Computed values

Task: estimate the RPBE on r2SCAN+rVV10 geometries result for a shorted capacitor of wurtzite Al0.67Sc0.33N (0001) between Pt(111) electrodes (8 cation planes thick, ordered alloy with zigzag chains of the rarer cation, fcc Pt strained to fit the film, abrupt single-domain model, with Ta in place of the metal of the electrode's first plane at its top interface, polarized toward the top interface) (remark: the same calculation in HSE06 missed its lab check; an electrode reconstructed).
Answer: electron barrier (interface that the polarization points away from) 1.66 eV, electron barrier (interface that the polarization points toward) 1.63 eV, hole barrier (interface that the polarization points away from) 1.29 eV and hole barrier (interface that the polarization points toward) 1.32 eV

Q: What does r2SCAN+rVV10 give for a wurtzite AlN(0001) thin-film capacitor with its top and bottom Pt(111) electrodes shorted together (8 cation planes thick, fcc Pt strained to fit the film, abrupt single-domain model, with 1/3 N removed for each outermost cation at its top interface, polarized toward the top interface) (remark: the same calculation in HSE06 missed its lab check; an electrode reconstructed)?
A: The electron barrier (interface that the polarization points away from) is 3.41 eV, the electron barrier (interface that the polarization points toward) is 1.41 eV, the hole barrier (interface that the polarization points away from) is 1.46 eV and the hole barrier (interface that the polarization points toward) is 3.46 eV.

Q: What does RPBE on r2SCAN+rVV10 geometries give for a shorted capacitor of tetragonal (P4mm) BaTiO$_3$ (001) on SrO-ended SrRuO$_3$(001) and under SrO-ended SrVO$_3$(001) (17 cation planes thick, ending in TiO2, cubic perovskite SrRuO3 and cubic perovskite SrVO3 strained to fit the film, abrupt single-domain model, polarized away from the top interface, reached by spontaneous reversal from the opposite polarity) (remark: the same calculation in HSE06 missed its lab check; sensitive to spin; a band edge is near the Fermi level in r2SCAN+rVV10, so carriers may spill into the film)?
A: The electron barrier (interface that the polarization points away from) is 0.45 eV, the electron barrier (interface that the polarization points toward) is 0.06 eV, the hole barrier (interface that the polarization points away from) is 1.46 eV and the hole barrier (interface that the polarization points toward) is 1.85 eV.

Q: What does HSE06 band edges on the r2SCAN+rVV10 line-up give for a shorted capacitor of polar (Pca21) Hf0.5Zr0.5O2 (001) on Ti-ended TiN(111) and under Ta(110) (8 cation planes thick, ordered alloy, rock-salt TiN and bcc Ta strained to fit the film, abrupt single-domain model, polarization counted from cubic fluorite, polarized away from the top interface) (remark: this method missed its lab check; the film became distorted at an interface)?
A: The electron barrier (interface that the polarization points away from) is 1.47 eV, the electron barrier (interface that the polarization points toward) is 0.82 eV, the hole barrier (interface that the polarization points away from) is 4.26 eV and the hole barrier (interface that the polarization points toward) is 4.91 eV.

Q: What does r2SCAN+rVV10 give for (001)-oriented polar orthorhombic ZrO$_2$ (space group Pca2_1) between short-circuited (110)-oriented molybdenum electrodes (8 cation planes thick, bcc Mo strained to fit the film, abrupt single-domain model, polarization counted from cubic fluorite, with 1/2 O added for each outermost cation at its top interface, polarized away from the top interface) (remark: the same calculation in HSE06 missed its lab check)?
A: The electron barrier (interface that the polarization points away from) is 1.27 eV, the electron barrier (interface that the polarization points toward) is 1.46 eV, the hole barrier (interface that the polarization points away from) is 3.13 eV and the hole barrier (interface that the polarization points toward) is 2.94 eV.

Q: What does PBEsol with a finer k-mesh on r2SCAN+rVV10 geometries give for a wurtzite Al$_{0.67}$Sc$_{0.33}$N(0001) thin-film capacitor with its top and bottom Mo(110) electrodes shorted together (8 cation planes thick, ordered alloy with zigzag chains of the rarer cation, bcc Mo strained to fit the film, abrupt single-domain model, with 1/3 N added for each outermost cation at its top interface, polarized toward the top interface) (remark: the same calculation in HSE06 missed its lab check)?
A: The electron barrier (interface that the polarization points away from) is 0.82 eV, the electron barrier (interface that the polarization points toward) is 1.30 eV, the hole barrier (interface that the polarization points away from) is 2.05 eV and the hole barrier (interface that the polarization points toward) is 1.56 eV.

Q: What does PBEsol on r2SCAN+rVV10 geometries give for a shorted ZnO thin-film capacitor (wurtzite structure, (0001) orientation) with MoN(0001) electrodes terminated by nitrogen (thickness = 8 cation planes, misfit strain applied to the NiAs-type MoN electrodes, abrupt interfaces and a single domain assumed) (remark: the same calculation in HSE06 missed its lab check; an electrode reconstructed; carriers spilled into the film in r2SCAN+rVV10, so barriers and fields reflect a pinned band edge, not the interface)?
A: The electron barrier (interface that the polarization points away from) is 0.93 eV, the electron barrier (interface that the polarization points toward) is 0.43 eV, the hole barrier (interface that the polarization points away from) is -0.22 eV and the hole barrier (interface that the polarization points toward) is 0.29 eV.

Q: What does HSE06 band edges on the r2SCAN+rVV10 line-up give for a shorted capacitor of polar (Pca21) HfO2 (001) between Cr(110) electrodes (8 cation planes thick, bcc Cr strained to fit the film, abrupt single-domain model, polarization counted from cubic fluorite) (remark: this method missed its lab check; the electrode is strained by up to 5.4%; sensitive to spin)?
A: The electron barrier (interface that the polarization points away from) is 2.10 eV, the electron barrier (interface that the polarization points toward) is 2.25 eV, the hole barrier (interface that the polarization points away from) is 4.04 eV and the hole barrier (interface that the polarization points toward) is 3.90 eV.